With PBE, we obtain for SiSn (Cm) a ΔH_f of 0.3 eV per atom.
Calculations on In2LiGe (F-43m) with MS2 yield a V/N of 21 Å3/atom.
With MACE-MPA-0 (machine-learned potential), we obtain for vacancy-ordered double perovskite Cs2PbCl6 (Fm-3m) (+2.25% uniaxial strain along [111]) a strain energy E_s of 0.662 meV/atom and a uniaxial stress (tension positive) of 0.262 GPa.
Calculations on InBNAs (P-6m2) with PBE+D4 yield a V/N of 18 Å3/atom.
Calculations on ordered ScIn0.5Ga0.5Se3 (P-3m1) with PW91 (remark: doubtful: it includes the strain energy of another functional's geometry) yield a ΔH_f of -0.9 eV per atom.
With PBEsol, we obtain for Y2TlGaO6 (R3) a V/N of 13 Å3/atom.
With optB88-vdW, we obtain for niobium(IV) selenide (P63/mmc) a D(E) averaged from about 0.2 eV below to about 0.2 eV above E_F of 0.886 states/eV per atom.
With r2SCAN, we obtain for ordered Hf0.5Ti0.5VSi4 (Cm) (under biaxial strain of -0.5% in the (001) plane) a cell parameter a of 13.50 angstrom, a b lattice parameter of 3.489 angstrom, a c of 7.118 angstrom, a ρ of 5.479 g/cm^3, an avg. NN distance r_NN of 2.467 angstrom and a shortest bond length from Si to its first coordination sphere of 2.355 angstrom.